formula, space group, case, functional, result
PbSnSe2, P4/mmm, "biaxial ε_∥ = -1.6%, (001) plane", LDA, strain energy 7.631 meV/atom; average in-plane stress (σ_xx + σ_yy)/2 (tensile > 0) -2.880 GPa
NaGaIn2Cl6, R-3, -, LDA, theoretical energy gap 1.95 eV